Simulation summary

We ran r2SCAN ΔSCF on r2SCAN+rVV10 geometries on an F atom (bonded to W; F-W 1.83 Å; one of 4 alike) of intact adsorbed WF6 on monoclinic HfO2 (-111) surface after fluorination (18.3 × 10¹⁴ F atoms/cm²) (adsorbate coverage of 0.76 per nm²) (remark: not checked against measurements; the surface is metastable, as it has a lower form; a bond of the surface opens) and found that its F 1s binding energy minus that of F bonded to W in gaseous WF6 is -0.12 eV, its initial-state contribution to the F 1s core-level shift relative to F bonded to W in gas-phase WF6 is 0.98 eV and its final-state relaxation contribution to the F 1s chemical shift from fluorine bonded to tungsten in the free WF6 molecule is -1.10 eV.